First-principles data

* rhombohedral ScAl3Ga4S12 [R3]: DFT-HSE06 (remark: doubtful: it includes the strain energy of another functional's geometry) ΔE_mix vs. R3c ScGaS3 and R3c AlGaS3 6.987 meV atom⁻¹
* (110) cubic CoPtAgAl surface [F-43m], 6.4 Å thin film: DFT-PBEsol near-EF spin polarization -55.54 %
* (11-20) trigonal InGa2As2Bi surface [P3m1], 8.6 Å thin film: DFT-PBEsol IP 4.44 eV
* beta-tellurium dioxide, ultrathin sheet, thickness 1 layer: PBE+D3(BJ) IP 5.97 eV